First-principles data

With DFT (PBE), we obtain for GaAlBP3 (C2221) a CBM effective mass of 0.34 m₀.
Calculations on Cd5HgS6 (P3m1) (applied [0001]–[11-20] shear of +3.38%) with DFT (PBEsol) yield a CBM effective mass of 0.09 m₀.
Calculations on Al2TaNbS8 (C2) (-3% biaxial strain parallel to (001)) with RPBE yield a CBM effective mass of 0.80 m₀.
Calculations on Na6NI3 (Fm-3m) with optB88-vdW yield a CBM effective mass of 0.21 m₀.
With DFT (PBEsol), we obtain for Si2GeO6 (C2) (+1.6% biaxial strain in the (001) plane) a CBM effective mass of 0.53 m₀.
Calculations on ScAlO3 (I4/mcm) with DFT (PBE) yield a CBM effective mass of 1.26 m₀.
With DFT (PBEsol), we obtain for AgHgAsS3 (Cc) a CBM effective mass of 0.65 m₀.
Calculations on Ba2BiTaO6 (Amm2) with DFT (PBE) (remark: doubtful) yield a CBM effective mass of 1.09 m₀.